First-principles data

| compound | symmetry | theory | result |
|---|---|---|---|
| Ba₂Mn(AsO₄)₂ | #14 | r2SCAN+U | dNN(As–O) 1.67 Å; dNN(Mn–O) 2.12 Å; dNN(Ba–O) 2.66 Å |
| Ca2Zn5Sn | Cmcm | r2SCAN | dNN(Zn–Zn) 2.52 Å; dNN(Zn–Sn) 2.67 Å; dNN(Ca–Zn) 3.08 Å |